Simulation summary

1. the gas-phase dissociation Ge(OEt)2 → Ge(OEt) + OEt: B2GP-PLYP-D3(BJ)//ωB97X-D3(BJ) (remark: not checked against measurements; a structure keeps a stray imaginary mode) bond dissociation energy at 0 K 3.99 eV
2. amorphous In-Zn-O with In:Zn = 1:2, O atom (bonded to 3 In at 2.06 to 2.09 Å), melt-quench model no. 2, without defects: HSE06 on r2SCAN geometries (remark: such values missed their lab check; a learned potential made the glass) quadrupole coupling C_Q of ¹⁷O 5.53 MHz
3. aqueous-phase H$_3$PO$_4$ attack that cleaves the Ti–O bond of the Ti-silicate model cluster Ti(OH)$_3$-OSi(OH)$_3$, explicit solvation by 3 further H2O, 1 mol dm⁻³ etchant, mechanism in which the metal first coordinates the new ligand: ωB97M-V/C-PCM//B3LYP-D4 (remark: this method missed its lab check; includes the metal's uptake of water; the metal may hold too few waters; forms with a further bridge, which can be much lower, were left out) Gibbs energy of the product complex relative to the separated reactants (25 °C) 3.3 kJ/mol
4. amorphous SiO2 with 4.1 OH per nm², reaction O-H* + HfI4 → O-HfI3* + HI, 1.45 nm² cell, gas at 10 Pa: transition-state theory on ωB97M-V//r2SCAN+rVV10 (remark: r2SCAN+rVV10 missed its lab check on sticking probabilities; one patch of a glass that a learned potential made; the adsorbed and transition states count from slightly different forms of the surface; the slab has a lower form) Arrhenius activation energy of the reaction from the adsorbed state (250 °C) 0.56 eV, log10 of the rate constant of the reaction from the adsorbed state in s⁻¹ (250 °C) 8.3
5. CH2NCH2 adsorbed on Si-terminated tetragonal WSi2(112): optB88-vdW//rev-vdW-DF2 (remark: the same calculation in rev-vdW-DF2 missed its lab check) formation energy (against CH4(g), NH3(g) and H2(g)) 1.36 eV
6. amorphous Al2O3 with 7.2 OH per nm², I atom (bonded to Si) of intact adsorbed SiI4, coverage 0.90 per nm²: r2SCAN on r2SCAN+rVV10 geometries (remark: one small patch, and a learned potential made the glass; the surface is metastable, as it has a lower form; at best metastable, as a reacted form is lower) Bader charge of I (ground state) -0.46 e, Bader charge of I (with the core hole, counting its charge) 0.12 e, adsorbate's gain of Bader electrons with the core hole (which overstates the charge transfer) 0.11
7. amorphous Si$_{42}$C$_{10}$O$_{64}$ cell representing H-free SiOC with 9 at.% C, reaction Si-C + H2O → Si-OH + H-C of one molecule with one Si-C bond, at a representative 1.87 Å Si–C bond, with the attacked Si coordinated by 2 O and 2 C, and the leaving C by 4 Si at 101°, 105° and 127° to that bond: transition-state theory on r2SCAN+rVV10 (remark: not checked against measurements; the glass is a bond-switching model; may be several orders of magnitude too high; no tunnelling or back reaction) log10 of the rate constant in s⁻¹ (once the molecule is beside the bond, 25 °C) -23.8, log10 of the rate per bond in s⁻¹ (in equilibrium with the gas at 1 bar, 25 °C) -33.2
8. C54 TiSi2(001) / 7.7 C atoms per nm² / bcc Mo(110) junction, written from lowest layer to highest, supercell of 4:11 surface cells, strained by no more than 2%, each crystal's close-packed rows at 13° to those just beneath, a-axis shortest, c-axis longest: r²SCAN (remark: an idealized interface; a lower structure may exist) mean Bader charge of the interlayer's C atoms -1.50 e, shortest C-Si distance 2.92 Å, shortest C-Ti distance 2.21 Å, shortest C-Mo distance 2.01 Å